DFT results

formula  symmetry  functional  remark  effective mass of electrons [m0]
Cs4BeBi2  R-3m  PBEsol  -  0.24
Sc4Se3Te3  Cm  r2SCAN+D3(BJ)  doubtful  0.44
CuAgB2S4  I-4, #82  LDA (VWN)  -  0.56
Ga6P3Sb2As  Cm, #8  PBEsol  doubtful: the gap is so narrow that the bands may be inverted  0.22
KNaCdSnS4  I-4, #82  SCAN  -  0.31
ZrSn2S3Se3  P3m1  r2SCAN+rVV10  -  0.48
yttrium scandium indium nitride Y2ScInN4  I4/mmm, #139  LDA  -  0.14
HfTi2SnC4  P3m1  optB88-vdW  doubtful  0.49
SrTiP2O8  P-3, #147  BLYP  doubtful  1.90
Rb3Cl2Br  P-3m1, #164  r2SCAN  -  0.42
TlNO3  R3m  HSE06  -  1.49
LaAlCO  R-3m  LDA  -  0.34
cesium rubidium sodium sulfide CsRbNa2S2  P4mm, #99  r2SCAN+D3(BJ)  -  0.30
Cs3RbTl2In2Te4  Pm, #6  PBEsol  doubtful: two programs disagree under PBEsol  0.87
Ba2Sr2AsBiO  Imm2  HISS  -  0.26
aluminium orthovanadate (AlVO4)  P2/c, #13  TASK  -  2.39
lithium magnesium chloride Li2MgCl4  Cmmm, #65  PBEsol  -  0.40
Bi2SO6  Ccce, #68  PBEsol  -  0.58
Sn2GeS5Se  P3m1, #156  r2SCAN+rVV10  doubtful: the gap is so narrow that the bands may be inverted  0.51
Ga2Al2BP5  R3m  MS0  -  0.26
In2HfCl2Br4  C2/m, #12  MVS  -  1.43
Cs2ScInI4Br2  P-1, #2  r2SCAN-L  doubtful  3.29
osmium bismuth antimonide OsBiSb  Pmn21, #31  PBEsol  doubtful: the gap is so narrow that the bands may be inverted  0.71
strontium ruthenium hydride Sr2RuH6  Fm-3m, #225  optB88-vdW  -  0.73
Al6As5N  P31m, #157  PBEsol  -  0.14
MgAgAsO4  Cmcm, #63  r2SCAN+D3(BJ)-ATM  -  0.34
Sr4SSe3  Cmmm, #65  PBEsol+D3(BJ)  doubtful  0.39
potassium lithium fluoride KLi2F3  Immm, #71  MS1  -  0.65
MgCdZn2S4  I-42m  rMS-RPBEl  -  0.21
Ca3Cd2Se4Te  Cm  r2SCAN  -  0.51
Sr3Sc2O5Te  P4/mmm, #123  r2SCAN+D3(BJ)-ATM  -  0.48
Sc2BiAsO6  R3m  optB88-vdW  -  0.70